Calculated properties

CoCu49Ge6 (Pmm2); r2SCAN; atomic volume 11.8 Å³/atom